Computed values

According to r²SCAN with spin–orbit coupling, electrons in In3SbS6 (P21/m) has a highest power factor over relaxation time (300 K) of 12 ×10¹⁰ W/(m K² s), a highest power factor over relaxation time (600 K) of 27 ×10¹⁰ W/(m K² s) and a highest power factor over relaxation time (900 K) of 39 ×10¹⁰ W/(m K² s). At the r2SCAN level, BaZrTeO6 (#163) shows an energy above hull of 12 meV/atom, a cohesive energy of 5.54 eV/atom, a density of 5.15 g/cm³ and a formation energy with spin-orbit coupling of -2.526 eV/atom. According to r²SCAN+rVV10, CsHoSiS4 (#19) has a rms displacement at 298 K (Si, a) of 0.098 Å, a rms displacement at 298 K (Si, b) of 0.096 Å, a rms displacement at 298 K (Si, c) of 0.106 Å, a rms displacement at 298 K (S, a) of 0.111 Å, a rms displacement at 298 K (S, b) of 0.110 Å and a rms displacement at 298 K (S, c) of 0.113 Å. According to r2SCAN, hcp Ni (P63/mmc) has a highest mode slope of 3.1 cm-1/GPa, a highest mode Gruneisen parameter of 2.26, a least Gruneisen parameter of modes from 50 cm-1 of 0.6 and a bulk modulus of 213 GPa. Experimentally, Ni (fcc, Fm-3m) has a bulk modulus of 180 GPa. At the r2SCAN level, MgSc2SnO6 (R3) (remark: signs depend on the cell's orientation) shows an electrons' part of the Pockels coefficient (r33) of 0.94 pm/V, an electrons' part of the Pockels coefficient (r22) of -0.09 pm/V, an electrons' part of the Pockels coefficient (r11) of -0.41 pm/V, an electrons' part of the Pockels coefficient (r13) of -0.31 pm/V, an electrons' part of the Pockels coefficient (r51) of -0.33 pm/V and an electrons' part of the Pockels coefficient (r41) of 0.00 pm/V. At the r²SCAN+U level, CrMoSiO6 (P42nm) (at 600 K) shows a lattice thermal conductivity (a) of 13 W/(m K), a lattice thermal conductivity (b) of 13 W/(m K) and a lattice thermal conductivity (c) of 13 W/(m K). At the r2SCAN level, Sr2V2O7 (P-1) shows a mean on site force constant (Sr) of 112 N/m, a mean on site force constant (V) of 731 N/m and a mean on site force constant (O) of 236 N/m. At the r2SCAN level, Nb5Al2C3 (R-3m) shows a superconducting temperature at other mu star (0.10) of 0.56 K and a superconducting temperature at other mu star (0.16) of 0.00 K. At the r2SCAN level, SrMg (#221) shows a vibrational free energy (50 K) of 19 meV/atom, a vibrational free energy (100 K) of 12 meV/atom, a vibrational free energy (200 K) of -16 meV/atom, a vibrational free energy (298 K) of -55 meV/atom, a vibrational free energy (600 K) of -221 meV/atom and a vibrational free energy (1000 K) of -501 meV/atom. At the r²SCAN+rVV10 level, BaS2 (barium disulfide) (#15) (calculated at 300 K) shows a frequency below which heat is carried (50%) of 42 cm-1 and a frequency below which heat is carried (90%) of 99 cm-1. According to r2SCAN, InAl2F9 (#150) has a refractive indices for light polarised (across c) of 1.416 and a refractive indices for light polarised (along c) of 1.432. At the r2SCAN level, PtP2O7 (P21/c) (at 600 K) shows a cubic forces at classical thermal displacements percent of harmonic of 18, a four phonon percent of heat carrying phonons scattering of 27 and a tunnelling percent of conductivity of 17.